Task: estimate the HSE06 hybrid DFT result for BeCu<sub>2</sub>SiO<sub>4</sub> [Pc].
Answer: calculated E<sub>g</sub> 2.5 eV

Q: What does r2SCAN+U give for Ni<sub>2</sub>NaO<sub>4</sub> [P2/m] (remark: the magnetic order is undecided)?
A: The site magnetic moment (max.) is 0.97 μ_B, the volume magnetization μ<sub>0M</sub> is 0.15 T and the energy of the lowest non-ferromagnetic order relative to the ferromagnetic state is 0.0 meV per magnetic atom.

Measurements on HfB2 (P6/mmm) find a bulk modulus of 222 GPa.
Task: estimate the r2SCAN meta-GGA result for hexagonal hafnium diboride.
Answer: B<sub>0</sub> 257 GPa

Q: What does r2SCAN meta-GGA give for the (111) surface of MgSc<sub>3</sub>C [Pm-3m]?
A: The work function φ is 3.8 eV.